At the r2SCAN+rVV10 level, C26H34Ag2N10O6 (space group P-1) shows a K/μ of 2.38, a longitudinal elastic wave velocity (v_l) of 3.83 km s⁻¹, a transverse sound velocity of 1.99 km s⁻¹, a Debye-averaged speed of sound of 2.23 km s⁻¹, a Θ_D of 320 K and a minimal lattice thermal conductivity (k_min) of 1.0 W m-1 K-1.
According to r2SCAN+U, La2FeSbO7 (space group Imma) has a K/μ of 2.08, a longitudinal elastic wave velocity (v_l) of 6.64 km s⁻¹, a transverse sound velocity of 3.60 km s⁻¹, a Debye-averaged speed of sound of 4.01 km s⁻¹, a Θ_D of 502 K and a minimal lattice thermal conductivity (k_min) of 1.4 W m-1 K-1.